{"formula": "α-cristobalite SiO2(101) with 4.9 × 10¹⁴ Si-CH3 cm⁻²", "case": "etch step (*O)3Si(CH3) + HF(g) + NH3(g) → (*O)3SiF + CH4(g) + NH3(g) (HF replacing CH3, with NH3 as the proton's relay), 1.63 nm² cell", "xc": "transition-state theory on HSE06-D3(BJ)//r²SCAN+rVV10 with a CCSD(T) cluster correction", "remark": "r2SCAN+rVV10 missed its lab check on barriers", "base-10 logarithm of the first-order rate constant in s⁻¹ for reaction of the adsorbed reactant at 25 °C": -16.6, "base-10 logarithm of the first-order rate constant in s⁻¹ for reaction of the adsorbed reactant at 250 °C": -4.4, "base-10 logarithm of the first-order rate constant in s⁻¹ for reaction of the adsorbed reactant at 600 °C": 2.1}
{"formula": "β-Si3N4(0001) surface without terminating groups", "case": "etch step Br2(g) → Br (on 1 N and 1 Si) + Br (on 1 Si) (Br2 breaking its Br-Br bond), 1.50 nm² cell", "xc": "transition-state theory on rev-vdW-DF2//r²SCAN+rVV10", "remark": "not checked against measurements; a lower path may exist; the surface is metastable, as it has a lower form", "base-10 logarithm of the first-order rate constant in s⁻¹ for reaction of the adsorbed reactant at 25 °C": 3.2, "base-10 logarithm of the first-order rate constant in s⁻¹ for reaction of the adsorbed reactant at 250 °C": 7.2, "base-10 logarithm of the first-order rate constant in s⁻¹ for reaction of the adsorbed reactant at 600 °C": 9.3}
{"formula": "H-terminated Si(100)-(2×1), one H per dimer atom", "case": "etch step (*Ge)(*Si)(*SiH)SiF + HF(g) + H2O(g) → (*Ge)(*Si)SiF2 + *SiH2 + H2O(g) (HF breaking the Si-Si dimer bond, with H2O as the proton's relay; Ge in place of one of the site's Si neighbours), 1.18 nm² cell", "xc": "transition-state theory on HSE06-D3(BJ)//r²SCAN+rVV10", "remark": "r2SCAN+rVV10 missed its lab check on barriers", "log10 of the first-order rate constant in s⁻¹ for reaction of the adsorbed reactant at 250 °C": 1.8, "log10 of the first-order rate constant in s⁻¹ for reaction of the adsorbed reactant at 600 °C": 5.9}
{"formula": "hydroxyl-terminated α-Al2O3(0001), 15.3 bridging OH per nm²", "case": "reaction O-H* + Co(iPr-amd)2 → O-Co(iPr-amd)* + HiPr-amd (first ligand exchange; iPr-amd = N,N'-diisopropylacetamidinato), 1.37 nm² cell", "xc": "transition-state theory on HSE06-D3(BJ)//r²SCAN+rVV10", "remark": "r2SCAN+rVV10 missed its lab check on barriers; crowded by its periodic images; the products lie above the transition state", "log₁₀ of the first-order rate constant for reaction from the adsorbed state, in s⁻¹, at 100 °C": 6.8, "log₁₀ of the first-order rate constant for reaction from the adsorbed state, in s⁻¹, at 200 °C": 8.1, "log₁₀ of the first-order rate constant for reaction from the adsorbed state, in s⁻¹, at 300 °C": 8.9, "log₁₀ of the first-order rate constant for reaction from the adsorbed state, in s⁻¹, at 400 °C": 9.5}
{"formula": "Ge(100)-(2×1):H with one H per dimer atom", "case": "etch step (*Ge)2(*GeH)GeH + HF(g) → (*Ge)2GeHF + *GeH2 (HF breaking the Ge-Ge dimer bond), 1.28 nm² cell", "xc": "transition-state theory on rev-vdW-DF2//r²SCAN+rVV10", "remark": "r2SCAN+rVV10 missed its lab check on barriers", "base-10 logarithm of the first-order rate constant in s⁻¹ for reaction of the adsorbed reactant at 25 °C": -8.5, "base-10 logarithm of the first-order rate constant in s⁻¹ for reaction of the adsorbed reactant at 250 °C": 0.4}